Calculated properties

| formula | space group | system | method | remark | result |
|---|---|---|---|---|---|
| RbCsCd₂As₂ | P-3m1 | - | SevenNet-l3i5 (machine-learned potential) | - | lowest optical phonon frequency at Γ (imaginary shown as negative) 28.97 cm⁻¹ |
| Ni3Zn3Si | R-3m | - | PET-OMat-S (machine-learned potential) | - | G_H 43.31 GPa; aggregate Young's modulus Y (VRH) 117.6 GPa; elastic modulus C11 242.2 GPa; elastic modulus C12 111.0 GPa; elastic modulus C13 75.12 GPa; elastic modulus C33 233.7 GPa |
| Li₂Ta₂SeS₃ | P3m1 | - | hybrid DFT (HSE06) | - | calculated energy gap 1.09 eV |
| Sc₂RuPt | P4/mmm | (100)-plane biaxial strain: +1% | DFT (r2SCAN) | - | strain energy 3.039 meV/atom; mean biaxial stress (tension positive) 3.024 GPa |
| WReSe3Te | P3m1 | - | optB86b-vdW | - | formation energy -0.22 eV atom⁻¹ |
| cubic dititanium carbide | - | - | hybrid DFT (HSE06) | doubtful: it includes the strain energy of another functional's geometry | formation energy -0.80 eV atom⁻¹ |
| CaFe₂Si₂ | I4/mmm | uniaxial strain ε = +2% along [100] | HSE12 | - | magnetization M 1.22 Bohr magnetons per atom |
| B2NP | Pmc21 | - | DFT-PBEsol | without LO-TO splitting | highest-frequency Γ mode without LO–TO splitting 956 cm⁻¹ |